Compound  System  Theory  Remark  BDE at 0 K [eV]
gas-phase SnH2I2 fragmenting into SnH2I and atomic iodine  -  B2GP-PLYP-D3(BJ)//ωB97X-D3(BJ)  not checked against measurements  2.68
the gas-phase dissociation ReH3 → ReH2 + H  -  B2GP-PLYP-D3(BJ)//ωB97X-D3(BJ)  not checked against measurements; a ground state's spin is unsure  2.60
gas-phase GaF2Br fragmenting into GaFBr and atomic fluorine  -  PBE0-D3(BJ)//ωB97X-D3(BJ)  not checked against measurements  4.94
gas-phase WCl2(OH) fragmenting into WCl(OH) and atomic chlorine  -  CCSD(T)//ωB97X-D3(BJ)  not checked against measurements; a ground state's spin is unsure  4.19
gas-phase dissociation TiCp(OH) → Ti(OH) + Cp  -  r2SCAN-D4//ωB97X-D3(BJ)  not checked against measurements; a ground state's spin is unsure  4.39
the gas-phase dissociation WCl3(NH2) → WCl3 + NH2  -  CCSD(T)//ωB97X-D3(BJ)  not checked against measurements  3.55
gas-phase CH2FCHF2 fragmenting into CHF2CH2 and atomic fluorine  parent molecule: 1,1,2-trifluoroethane  ωB97M-V//ωB97X-D3(BJ)  not checked against measurements  4.76
the gas-phase dissociation RhF(NH2) → RhF + NH2  -  CCSD(T)//ωB97X-D3(BJ)  not checked against measurements; a ground state's spin is unsure  2.86
reaction PH2(SiH3)(g) → PH2(g) + SiH3(g)  -  ωB97M-V//ωB97X-D3(BJ)  not checked against measurements  3.06
gas-phase dissociation B(allyl)Me2 → B(allyl)Me + CH3  -  ωB97M-V//ωB97X-D3(BJ)  not checked against measurements  3.65
gas-phase dissociation SiF3(OPh) → SiF2(OPh) + F  -  B2GP-PLYP-D3(BJ)//ωB97X-D3(BJ)  not checked against measurements  6.94
gas-phase dissociation NMe3 → CH2NMe2 + H  parent molecule: trimethylamine  r2SCAN-D4//ωB97X-D3(BJ)  not checked against measurements  3.69
the gas-phase dissociation Sn(CH2SiMe3)Cl3 → SnCl3 + CH2SiMe3  -  PBE0-D3(BJ)//ωB97X-D3(BJ)  not checked against measurements  2.92
gas-phase MoCl2(CO)3 fragmenting into MoCl(CO)3 and atomic chlorine  -  B2GP-PLYP-D3(BJ)//ωB97X-D3(BJ)  not checked against measurements; a ground state's spin is unsure  3.05
gas-phase AlCl2(OSiH3) fragmenting into AlCl(OSiH3) and atomic chlorine  -  CCSD(T)//ωB97X-D3(BJ)  not checked against measurements  5.02
the gas-phase dissociation HfCp(NMe2)2 → Hf(NMe2)2 + Cp  -  B2GP-PLYP-D3(BJ)//ωB97X-D3(BJ)  not checked against measurements  4.32